First-principles data

GGA-PBEsol predicts that AuMnAs (#129) (remark: not the ground state; doubtful) has a mean density of states in a window of roughly ±0.2 eV centred on EF of 0.464 states/eV per atom. GFN1-xTB (tight binding) gives MoSi4C5 (#156) (+3% uniaxial strain along [0001]) a mean density of states in a window of roughly ±0.2 eV centred on EF of 0.340 states/eV per atom, a strain energy per atom of 10.15 meV per atom and an applied uniaxial stress (σ > 0 for tension) of 7.655 GPa. GGA-PBE predicts that Co2Ag2AlSb (#156) (on the lattice of Co2Ag2AlAs) has a mean density of states in a window of roughly ±0.2 eV centred on EF of 0.714 states/eV per atom. r²SCAN+rVV10 gives ScVC2 (R-3m) a mean density of states in a window of roughly ±0.2 eV centred on EF of 0.190 states/eV per atom and an average band velocity magnitude at EF of 4.588 10⁵ m/s. r²SCAN gives MoCoNiSi6 (#156) a mean density of states in a window of roughly ±0.2 eV centred on EF of 0.310 states/eV per atom. DFT-LDA gives RhCuAl4 (#123) (at 6 GPa) a mean density of states in a window of roughly ±0.2 eV centred on EF of 0.446 states/eV per atom. r²SCAN+rVV10 predicts that In4P2NSb (#160) (+1% biaxial strain in the (0001) plane) has a mean density of states in a window of roughly ±0.2 eV centred on EF of 0.103 states/eV per atom. LAK predicts that NaCaNbBiO6 (#216) has a mean density of states in a window of roughly ±0.2 eV centred on EF of 0.156 states/eV per atom. GGA-PBEsol gives ScCrH2 (#47) a mean density of states in a window of roughly ±0.2 eV centred on EF of 0.427 states/eV per atom, an average band velocity magnitude at EF of 3.239 10⁵ m/s and a spin polarisation of the electronic states near the Fermi level of -13.15 %. GGA-PBE gives Sc2ZrAs2S2 (#47) (+3% biaxial strain in the (010) plane) a mean density of states in a window of roughly ±0.2 eV centred on EF of 0.407 states/eV per atom. GGA-PBEsol predicts that HfTa2WC4 (#160) has a mean density of states in a window of roughly ±0.2 eV centred on EF of 0.299 states/eV per atom. GGA-PBEsol predicts that TaNb3Si3Ge (Pm) (+1.2% uniaxial strain along [001]) has a mean density of states in a window of roughly ±0.2 eV centred on EF of 0.477 states/eV per atom, a strain energy per atom of 1.163 meV per atom and an applied uniaxial stress (σ > 0 for tension) of 1.692 GPa. DFT-LDA gives InCoAu2Sn2 (#71) a mean density of states in a window of roughly ±0.2 eV centred on EF of 0.682 states/eV per atom, a spin polarisation of the electronic states near the Fermi level of -29.98 % and a largest local magnetic moment (spin contribution) of 0.619 μB. MS2 predicts that LiZn (#123) has a mean density of states in a window of roughly ±0.2 eV centred on EF of 0.297 states/eV per atom and an average band velocity magnitude at EF of 10.92 10⁵ m/s. GGA-PBE gives TaNb3C3 (#160) (+1% biaxial strain in the (0001) plane) a mean density of states in a window of roughly ±0.2 eV centred on EF of 0.364 states/eV per atom, a strain energy per atom of 4.075 meV per atom and a half-trace of the in-plane stress tensor (compression negative) of 5.115 GPa. r²SCAN+D4 gives rock-salt GdBi (+0.8% biaxial strain in the (111) plane) (remark: doubtful) a mean density of states in a window of roughly ±0.2 eV centred on EF of 0.095 states/eV per atom and a spin polarisation of the electronic states near the Fermi level of 51.46 %.